Computed values

[DFT-r2SCAN] LaCuAl3 [I4mm], r2SCAN structure: ⟨v_F⟩ = 7.74 ×10⁵ m/s
[DFT-HSE06] wurtzite GaN, gallium-site sodium, net spin 1 μB at charge -1 and 0 μB at charge -2 (remark: such values missed their lab check): PL band width W(0 K) for electron capture by the -1 state = 0.42 eV, emission FWHM at 0 K for hole capture in charge state -2 = 0.33 eV